formula, symmetry, method, formation energy per atom [eV atom⁻¹]
Mg2CaTe3, No. 63, r2SCAN, -1.23